DFT results

r2SCAN gives Fe3Rh2Ga3 in R3m (remark: the magnetic order is undecided) a largest atomic moment of 3.10 μB, a magnetisation of 0.00 T, a size of the spin polarisation at Fermi level of 0.00 % and a lead of parallel spins over the best other order of -1 meV per magnetic atom. r²SCAN+rVV10 with HSE06 band edges gives the CoSi₂(110)/Ge(100) contact (remark: this method failed a lab check: a barrier's change between two metals on one substrate) an electron barrier of 0.671 eV and a hole barrier of 5.91e-05 eV. r²SCAN+rVV10 gives Zr₂Si(101) with a Ni₃P(100) overlayer a work of separation of 4.00 J/m², a shortest distance across of 2.16 Å and a contact potential of 1.50 eV. As measured, Pd on TiO2 has a Schottky barrier for electrons of 0.67 eV (initial value in air, before hydrogen exposure). r²SCAN+rVV10 with HSE06 band edges gives TiO₂(110) (brookite type) with a Pd(001) overlayer an electron barrier of 0.706 eV. r²SCAN+rVV10 predicts that Cu₂ZnGeSe₄(001) with a NbIr₃(100) overlayer (remark: this method failed a lab check: work of separation) has a work of separation of 2.52 J/m². r²SCAN+rVV10 with HSE06 band edges gives TaRuSb(100) with a RuSe₂(100) overlayer a valence offset (film less substrate) of -0.704 eV and a conduction offset (film less substrate) of -0.724 eV. r²SCAN+rVV10 gives WO₃(001) with a Sr₃BiN(100) overlayer a work of separation of 2.23 J/m², a shortest distance across of 2.04 Å and an interface dipole of -4.32 eV. r²SCAN+rVV10 predicts that K₂O(110) with a Nb₃Si₂(111) overlayer has a shortest distance across of 1.88 Å and an interface dipole of 3.32 eV.